Simulation summary

- otherwise clean Si(001)-2×1 under −1.5% in-plane strain, reaction SiH2Cl* → SiHCl* + H* (decomposition of an adsorbed fragment; the group's H moves to a surface Si atom that is three or more bonds from its site, and its Si atom bonds to a surface Si atom that is two bonds from its site) at the two atoms of one dimer (Si-SiH2Cl and Si-Cl), 2.29 nm² slab cell: rev-vdW-DF2//r2SCAN+rVV10 (remark: not checked against measurements; a bare dimer is flat rather than buckled in some state; the reference surface relaxed to a lower form) reaction energy -0.19 eV, reaction energy (to the product, at the best site found) -0.79 eV
- Ni(CH2CHCH2)2* → Ni(CH2CHCH2)(CH2CCH2)* + H* step on Ni-terminated δ-Ni2Si(100), indexed with b < a < c, at an Cl precoverage of 5.7 nm⁻², simulation cell of 1.05 nm² in the surface plane: harmonic transition-state theory on RPBE//rev-vdW-DF2 (remark: the layer rearranges into a higher form than its reference, and a lower one may exist; DFT didn't follow the whole path; may be too fast, as any rise to the separated fragments isn't counted; the reactant is unbound in this method, so this means little) log10 of the forward rate constant in s⁻¹ (200 °C) 1.6, log10 of the forward rate constant in s⁻¹ (300 °C) 3.6, log10 of the forward rate constant in s⁻¹ (400 °C) 5.1